Computed values

- CH$_{2}$CHCH$_{2}$-precovered Rh(111) (3.0 CH$_{2}$CHCH$_{2}$ per nm²) with adsorbed HCOO, in-plane cell area 1.01 nm²: rev-vdW-DF2 closest O(ads)–Rh(surf) contact 2.12 Å, longest intra-adsorbate O-C bond length 1.27 Å, length of the C–H bond in the adsorbed state 1.11 Å